Calculated properties

harmonic transition-state theory on rev-vdW-DF2 predicts that the elementary step Rh(CH2CHCH2)3* → Rh(CH2CHCH2)2* + CH2CHCH2* on Rh(111) at an O precoverage of 10.2 nm⁻² (supercell area of 1.57 nm²) (remark: this method missed its lab check on clean surfaces' barriers; the path may rise further; only an estimate, as no saddle converged; may be too fast, as any rise to the separated fragments isn't counted) has a log10 of the forward rate constant in s⁻¹ (200 °C) of 11.0, a log10 of the forward rate constant in s⁻¹ (300 °C) of 11.3 and a log10 of the forward rate constant in s⁻¹ (400 °C) of 11.5.